First-principles data

r²SCAN run on InGa₂F₉ (P321, trigonal) finished: mean atomic volume = 12.7 Å^3/atom
r2SCAN+rVV10 run on Tl3Ce3VSe8 (R-3m) finished: magnitude of the Ce spin magnetic moment with spin-orbit coupling = 0.69 μB, magnitude of the V spin magnetic moment with spin-orbit coupling = 1.97 μB, total spin moment M_spin with spin–orbit coupling (SOC) = 3.97 μB per formula unit